Computed values

crystal; space group; system; measured; method; remark; result
CaCu2O3; Pmmn; Mg at the Cu position, 1 out of 16; -; DFT (r2SCAN); doubtful: the k-mesh, or the interpolation on it, may be too coarse; "unit-cell edge length a 4.072 angstrom; lattice constant b 10.11 angstrom; lattice parameter c 3.517 angstrom"
chalcopyrite CuAlSe2; I-42d; In at the Al position, 1 out of 8; -; DFT (r2SCAN); -; "unit-cell edge length a 5.621 angstrom; lattice parameter c 11.12 angstrom; average distance from the dopant site to its 4 nearest neighbors 2.585 angstrom; per-atom volume change ΔV/V_0 1.647 %"
β-Ti3Au; Pm-3n; Rh at the Au position, 1 out of 8; -; DFT (r2SCAN); -; "unit-cell edge length a 5.078 angstrom; average distance from the dopant site to its 12 nearest neighbors 2.802 angstrom; per-atom volume change ΔV/V_0 -0.540 %"
hexagonal TaB2; -; Al at the Ta position, with 25% aluminum; -; DFT (r2SCAN); -; "unit-cell edge length a 3.029 angstrom; lattice parameter c 3.387 angstrom; average distance from the dopant site to its 12 nearest neighbors 2.423 angstrom; per-atom volume change ΔV/V_0 -1.476 %"
Y2ScAlO6; C2/m; S at the O position (3-fold site), 1 out of 36; -; hybrid DFT (HSE06); -; "unit-cell edge length a 9.425 angstrom; lattice constant b 5.392 angstrom; lattice parameter c 5.396 angstrom; average distance from the dopant site to its 3 nearest neighbors 2.407 angstrom; per-atom volume change ΔV/V_0 2.419 %"
BaSr; P6_3/mmc; -; -; DFT (r2SCAN); -; "unit-cell edge length a 4.395 angstrom; lattice parameter c 14.55 angstrom"
Ir2PtCuAl8; P422; Zn at the Cu position, 1 out of 4; -; DFT (r2SCAN); -; "unit-cell edge length a 5.978 angstrom; lattice parameter c 5.236 angstrom; average distance from the dopant site to its 10 nearest neighbors 2.622 angstrom; per-atom volume change ΔV/V_0 0.317 %"
KAt; Fm-3m; -; -; DFT (r2SCAN); -; unit-cell edge length a 7.277 angstrom
Nb3WSi2C6; P3m1; Al at the Si position (site 1 of 2), 1 out of 6; -; DFT (r2SCAN); -; "unit-cell edge length a 3.257 angstrom; lattice parameter c 16.72 angstrom; average distance from the dopant site to its 4 nearest neighbors 2.080 angstrom; per-atom volume change ΔV/V_0 0.713 %"
zincblende GaN; -; Cl at the N position, 1 out of 16; -; DFT (r2SCAN); -; "unit-cell edge length a 4.581 angstrom; average distance from the dopant site to its 4 nearest neighbors 2.465 angstrom; per-atom volume change ΔV/V_0 5.635 %"
RbTlS; P3m1; Te at the S position, 1 out of 9; -; hybrid DFT (HSE06); -; "unit-cell edge length a 4.421 angstrom; lattice parameter c 6.379 angstrom; average distance from the dopant site to its 6 nearest neighbors 3.438 angstrom; per-atom volume change ΔV/V_0 1.626 %"
ZnTe; P6_422; Si at the Zn position, with 8.33% silicon; -; hybrid DFT (HSE06); -; "unit-cell edge length a 4.296 angstrom; lattice parameter c 9.855 angstrom; average distance from the dopant site to its 4 nearest neighbors 2.829 angstrom; per-atom volume change ΔV/V_0 0.529 %"
InGaAlP3; P21; -; -; DFT (r2SCAN); -; "unit-cell edge length a 3.949 angstrom; lattice constant b 6.512 angstrom; lattice parameter c 10.47 angstrom"
B2 CoFe; -; -; a = 2.856 Å (wairauite); DFT (PBEsol); -; unit-cell edge length a 2.802 angstrom
SrIr2SnSb; P4/nmm; As at the Sn position, with 25% arsenic; -; DFT (r2SCAN); -; "unit-cell edge length a 4.442 angstrom; lattice parameter c 10.92 angstrom; average distance from the dopant site to its 4 nearest neighbors 2.533 angstrom; per-atom volume change ΔV/V_0 -1.735 %"
HfZr3NbN5; I4mm; Se at the N position (next to 4 Hf, 1 Nb and 1 Zr), 1 out of 25; -; DFT (r2SCAN); -; "unit-cell edge length a 3.237 angstrom; lattice parameter c 22.99 angstrom; average distance from the dopant site to its 6 nearest neighbors 2.538 angstrom; per-atom volume change ΔV/V_0 2.789 %"
CaPt2In7; Fmmm; -; -; DFT (r2SCAN); -; "unit-cell edge length a 6.543 angstrom; lattice constant b 6.545 angstrom; lattice parameter c 21.64 angstrom"
Cs2AgF5; P4/mmm; -; -; DFT (r2SCAN); -; "unit-cell edge length a 6.130 angstrom; lattice parameter c 4.756 angstrom"
CrSCl; P3m1; -; -; rVV10; -; "unit-cell edge length a 3.458 angstrom; lattice parameter c 5.748 angstrom; ρ_calc 3.335 g/cm³; average nearest-neighbor distance ⟨d_NN⟩ 2.399 angstrom; average interlayer spacing 5.748 angstrom"
Ce3AlN; Pm-3m; Pb at the Al position, 1 out of 7; -; DFT (PBEsol); -; "unit-cell edge length a 4.800 angstrom; average distance from the dopant site to its 12 nearest neighbors 3.430 angstrom; per-atom volume change ΔV/V_0 0.615 %"
Ti3SiC; Cmcm; Mn substituting for Ti (14-fold site), 1 in 18; -; DFT (PBEsol); -; "unit-cell edge length a 3.108 angstrom; lattice constant b 10.38 angstrom; lattice parameter c 8.098 angstrom; average distance from the dopant site to its 2 nearest neighbors 2.019 angstrom; per-atom volume change ΔV/V_0 -1.231 %"
Ta3TiV2C6; P3m1; -; -; DFT (r2SCAN); -; "unit-cell edge length a 3.080 angstrom; lattice parameter c 14.97 angstrom"
Zn2HfO4; Pbam; Ta at the Hf position, 1 out of 4; -; DFT (r2SCAN); -; "unit-cell edge length a 5.228 angstrom; lattice constant b 9.628 angstrom; lattice parameter c 3.239 angstrom; average distance from the dopant site to its 6 nearest neighbors 2.082 angstrom; per-atom volume change ΔV/V_0 -0.050 %"
Al2B3N5; Imm2; Ge at the B position (site 2 of 2), 1 out of 15; -; DFT (r2SCAN); -; "unit-cell edge length a 2.782 angstrom; lattice constant b 13.87 angstrom; lattice parameter c 4.025 angstrom; average distance from the dopant site to its 4 nearest neighbors 1.846 angstrom; per-atom volume change ΔV/V_0 2.608 %"
Ta2W; C2/m; -; -; DFT (r2SCAN); -; "unit-cell edge length a 10.34 angstrom; lattice constant b 3.234 angstrom; lattice parameter c 6.544 angstrom"
In6P2AsSb3; Pmm2; -; -; DFT (r2SCAN); -; "unit-cell edge length a 4.435 angstrom; lattice constant b 4.435 angstrom; lattice parameter c 18.74 angstrom"
Mg2SeI2; -; Te substituting for Se in a sheet, 1 in 7; -; hybrid DFT (HSE06); -; "unit-cell edge length a 4.046 angstrom; separation of the outermost nuclei along the surface normal 6.561 angstrom; average distance from the dopant site to its 6 nearest neighbors 2.913 angstrom; change in the in-plane area per atom 1.136 %"
Nb5WMo4; P4/mmm; -; -; DFT (r2SCAN); -; "unit-cell edge length a 3.220 angstrom; lattice parameter c 16.12 angstrom; ρ_calc 10.26 g/cm³; average nearest-neighbor distance ⟨d_NN⟩ 2.788 angstrom; minimum atomic pair distance r_min 2.786 angstrom"
SrPt3Si2; P6/mmm; Sb at the Si position, with 16.7% antimony; -; DFT (r2SCAN); -; "unit-cell edge length a 5.825 angstrom; lattice parameter c 3.780 angstrom; average distance from the dopant site to its 6 nearest neighbors 2.743 angstrom; per-atom volume change ΔV/V_0 5.611 %"
IrRh5Pt4; P4/mmm; Au at the Rh position (site 1 of 3), with 10% gold; -; DFT (r2SCAN); -; "unit-cell edge length a 2.734 angstrom; lattice parameter c 19.56 angstrom; average distance from the dopant site to its 12 nearest neighbors 2.794 angstrom; per-atom volume change ΔV/V_0 1.300 %"
BaCaSn; -; (001) slab, roughly 10 angstroms thick; -; DFT (PBEsol); -; "unit-cell edge length a 5.252 angstrom; lattice constant b 8.748 angstrom; average nearest-neighbor distance ⟨d_NN⟩ 3.251 angstrom; separation of the outermost nuclei along the surface normal 8.236 angstrom"
Ba2Ta5O9; P4/mmm; -; -; DFT (r2SCAN); -; "unit-cell edge length a 4.175 angstrom; lattice parameter c 12.22 angstrom"